Simulation summary

Task: estimate the rev-vdW-DF2 result for the bond-breaking step that turns adsorbed AlCl₄ into adsorbed AlCl₃ plus chlorine adatom on Al/Co-terminated CoAl(110) (remark: this method missed its lab check; a bond is so stretched that an adsorbate may be little more than its pieces; the barrier may be too low, as DFT didn't follow the whole path).
Answer: activation barrier from the adsorbed reactant 0.31 eV

Q: What does optB88-vdW//rev-vdW-DF2 give for Ta(CH$_{3}$O)$_{4}$* → Ta(CH$_{3}$O)$_{3}$* + CH$_{3}$O* on Al-terminated Al$_{3}$Ta(110) (remark: the same calculation in rev-vdW-DF2 missed its lab check)?
A: The activation barrier from the adsorbed reactant is 1.04 eV.

Q: What does optB88-vdW//rev-vdW-DF2 give for CH$_{2}$C(CH)CH$_{2}$(ads) → CH$_{2}$C(C)CH$_{2}$(ads) + H(ads) on the Ru(10$\bar{1}$1) surface (remark: the same calculation in rev-vdW-DF2 missed its lab check)?
A: The activation barrier from the adsorbed reactant is 0.33 eV.

Q: What does r2SCAN+rVV10//rev-vdW-DF2 give for AlHF_ads → AlH_ads + F_ads on aluminum-terminated Al$_{3}$Ti(110) (remark: the same calculation in rev-vdW-DF2 missed its lab check)?
A: The activation barrier from the adsorbed reactant is 0.62 eV.

Task: estimate the RPBE//rev-vdW-DF2 result for SiC* → C* + Si* on Al/Sc-terminated Al$_{3}$Sc(111).
Answer: activation barrier from the adsorbed reactant 0.78 eV

Q: What does r2SCAN+rVV10//rev-vdW-DF2 give for the reaction Ti(N(CH3)2)* → Ti(CH3NCH2)* + H* on Si/Ti-terminated C54-TiSi2(131) (axes a < b < c) (remark: the same calculation in rev-vdW-DF2 missed its lab check; the barrier may be too low, as DFT didn't follow the whole path)?
A: The activation barrier from the adsorbed reactant is 0.60 eV.

Task: estimate the RPBE//rev-vdW-DF2 result for the cleavage of adsorbed Zn(C$_{2}$H$_{5}$)(hfac) into surface-bound Zn(C$_{2}$H$_{5}$) and hexafluoroacetylacetonate fragments on Cu(111) (hfac: hexafluoroacetylacetonate) (remark: the reactant is unbound in this method, so this means little).
Answer: activation barrier from the adsorbed reactant 0.22 eV

Q: What does RPBE//rev-vdW-DF2 give for CCHCHCC(ads) → CCHCHC(ads) + C(ads) on Rh(211)?
A: The activation barrier from the adsorbed reactant is 1.40 eV.

Task: estimate the RPBE//rev-vdW-DF2 result for CH$_{3}$N(CH)CH$_{2}$* → CH$_{3}$NCH$_{2}$* + CH* on Al-terminated RuAl(100).
Answer: activation barrier from the adsorbed reactant 0.96 eV

Q: What does r2SCAN+rVV10//rev-vdW-DF2 give for the decomposition of adsorbed Si(CH$_{3}$)$_{3}$(OC(CH$_{3}$)(CHC(CH$_{3}$)(O))) to adsorbed acetylacetonate and adsorbed Si(CH$_{3}$)$_{3}$ on Mo(110) (acac: acetylacetonate) (remark: the same calculation in rev-vdW-DF2 missed its lab check; it probably has a faster way to split)?
A: The activation barrier from the adsorbed reactant is 0.69 eV and the energy of the transition state relative to the gas-phase reactant is -3.07 eV.

Q: What does optB88-vdW//rev-vdW-DF2 give for the reaction Ir(acac)* → Ir(CH3C(O)CHC(CH2)O)* + H* on Si-terminated IrSi(011) (axes b < a < c) (acac: acetylacetonate) (remark: the same calculation in rev-vdW-DF2 missed its lab check)?
A: The activation barrier from the adsorbed reactant is 0.72 eV.

Q: What does r2SCAN+rVV10//rev-vdW-DF2 give for the reaction MoO(NH)Cl3* → MoO(NH)Cl2* + Cl* on Mo/N-terminated β-Mo2N(001) (remark: the same calculation in rev-vdW-DF2 missed its lab check)?
A: The activation barrier from the adsorbed reactant is 0.06 eV.

Task: estimate the rev-vdW-DF2 result for the reaction CH2CNHCH* → CH2CNHC* + H* on Co/Si-terminated CoSi(100) (remark: this method missed its lab check).
Answer: activation barrier from the adsorbed reactant 0.85 eV

Q: What does r2SCAN+rVV10//rev-vdW-DF2 give for the reaction CH3CHCHC* → CH2CHCHC* + H* on Al/Ir-terminated IrAl(110) (remark: the same calculation in rev-vdW-DF2 missed its lab check)?
A: The activation barrier from the adsorbed reactant is 0.73 eV.

Q: What does rev-vdW-DF2 give for SiFI_ads → SiI_ads + F_ads on silicon-terminated TaSi$_{2}$(10$\bar{1}$2) (remark: this method missed its lab check; the surface itself rearranges)?
A: The activation barrier from the adsorbed reactant is 0.31 eV.

Q: What does RPBE//rev-vdW-DF2 give for CH$_{3}$NCH* → CH$_{3}$N* + CH* on Si-terminated Mo$_{3}$Si(110)?
A: The activation barrier from the adsorbed reactant is 0.94 eV.

Task: estimate the r2SCAN+rVV10//rev-vdW-DF2 result for the surface reaction RhF$_{5}$* → RhF$_{4}$* + F* on the Si-terminated MnP-type RhSi(011) surface (axes b < a < c) (remark: the same calculation in rev-vdW-DF2 missed its lab check; the saddle is mainly another motion than the bond's breaking; further bonds break past the saddle).
Answer: activation barrier from the adsorbed reactant 0.14 eV

Task: estimate the RPBE//rev-vdW-DF2 result for the reaction Ti(CH3CH(CH3)O)2(NH)* → Ti(CH3CH(CH3)OH)(CH3CH(CH3)O)N* on N/Ti-terminated TiN(100).
Answer: activation barrier from the adsorbed reactant 1.92 eV

Task: estimate the optB88-vdW//rev-vdW-DF2 result for BN* + * → B* + N* on Ni/Si-terminated NiSi(111), with * a surface site (remark: the same calculation in rev-vdW-DF2 missed its lab check; the barrier may be far too high, as the path may not begin at the reactant's lowest pose).
Answer: activation barrier from the adsorbed reactant 1.63 eV

Task: estimate the optB88-vdW//rev-vdW-DF2 result for the splitting of adsorbed CNH$_{2}$ into adsorbed CNH and one hydrogen adatom on the silicon-terminated (10$\bar{1}$1) plane of hexagonal MoSi$_{2}$ (remark: the same calculation in rev-vdW-DF2 missed its lab check; the barrier may be too low, as DFT didn't follow the whole path).
Answer: activation barrier from the adsorbed reactant 1.15 eV

Task: estimate the rev-vdW-DF2 result for the reaction CH3C(CH2)CCH* → CH2C(CH2)CCH* + H* on Ru/Si-terminated CsCl-type RuSi(110) (remark: this method missed its lab check).
Answer: activation barrier from the adsorbed reactant 1.31 eV and energy of the transition state relative to the gas-phase reactant -1.18 eV

Q: What does r2SCAN+rVV10//rev-vdW-DF2 give for the reaction Si(CH3)2(OC(CF3)(CHC(CF3)(O)))* → hfac* + Si(CH3)2* on Ir(111) (hfac: hexafluoroacetylacetonate) (remark: the same calculation in rev-vdW-DF2 missed its lab check)?
A: The activation barrier from the adsorbed reactant is 0.84 eV.

Q: What does RPBE//rev-vdW-DF2 give for cyclo[CH(SiI$_{2}$)CHCHCHCH]* ⟶ (Cp)* + SiI$_{2}$* on CoSi$_{2}$(111) with Si termination?
A: The activation barrier from the adsorbed reactant is 0.36 eV.

Task: estimate the RPBE//rev-vdW-DF2 result for the bond-scission step SiCl$_{3}$N(C(CH$_{3}$)(NCH(CH$_{3}$)$_{2}$))(CH(CH$_{3}$)$_{2}$)(ad) → Cl(ad) + SiCl$_{2}$N(C(CH$_{3}$)(NCH(CH$_{3}$)$_{2}$))(CH(CH$_{3}$)$_{2}$)(ad) on the Si-terminated (111) facet of NiSi$_{2}$ (remark: a lower, chelated state may have been missed; the saddle is mainly another motion than the bond's breaking; the reactant is unbound in this method, so this means little).
Answer: activation barrier from the adsorbed reactant 1.53 eV

Q: What does rev-vdW-DF2 give for the reaction CH2CHCCH* → CH2CHCC* + H* on Al/Rh-terminated RhAl(110) (remark: this method missed its lab check)?
A: The activation barrier from the adsorbed reactant is 1.21 eV and the energy of the transition state relative to the gas-phase reactant is -1.16 eV.

Task: estimate the RPBE//rev-vdW-DF2 result for the reaction Al(C2H5)(EtCp)* → Al(C2H5)* + (EtCp)* on Al/Ni-terminated NiAl(110).
Answer: activation barrier from the adsorbed reactant 0.44 eV

Q: What does rev-vdW-DF2 give for the reaction Si2H6* → 2 SiH3* on Si-terminated ZrSi2(021) (axes c < a < b) (remark: this method missed its lab check; a pose with a barely broken bond is lower; DFT didn't follow the whole path)?
A: The activation barrier from the adsorbed reactant is 0.13 eV.

Task: estimate the rev-vdW-DF2 result for the reaction Pt(CH2)(CH3)(CO)2* → Pt(CH3)(CO)2* + CH2* on Si-terminated PtSi(011) (axes b < a < c) (remark: this method missed its lab check).
Answer: activation barrier from the adsorbed reactant 0.68 eV